compound  space group  case  functional  remark  result
Ca1 Cu3 O4  Cmmm, orthorhombic  S<sub>O</sub> center, dopant: S, 25%  r2SCAN  doubtful: the moment doesn't fit the electron count, so bands are partly filled on this k-mesh  net spin moment of the cell 0.840 μB; largest spin moment on one atom 0.429 μB
Ti2Nb  I4/mmm  (001) surface, 13.1 Å film  r2SCAN+SOC  -  surface energy 1.68 J/m²